Simulation summary

Formula  Case  Theory  Remark  Relative energy of the final state (zero = neutral passivated site alone + HF gas) [eV]
Ga dangling bond with two As and one O back-bond near the Al₂O₃/Ga-terminated GaAs(001) interface  0.8 Å into the GaAs from interface 1, the upper cation-terminated (001) face of GaAs against Al2O3, total charge 0, reaction: Ga-H + HF → Ga-F + H2  RPBE  one path at one site in one model; the products have a lower arrangement; not checked against measurements  0.21
SiO₂ on Si₀.₇₅Ge₀.₂₅(001) coherently strained to Si  Si dangling bond (backed by two Si and one Ge, a centre of the Pb family) near the interface, 0.9 Å into the Si0.75Ge0.25 from interface 1, total charge 0, reaction: Si-H + HF → Si-F + H2  r2SCAN+rVV10  one path at one site in one model; the products have a lower arrangement; not checked against measurements  -0.95
SiO₂ on (001)-oriented Si  Si dangling bond (backed by three Si, a model of the Pb1 centre) near the interface, 0.6 Å into the Si from interface 2, total charge 0, reaction: Si-H + HF → Si-F + H2  DFT-HSE06  one path at one site in one model; the products have a lower arrangement; not checked against measurements  -0.30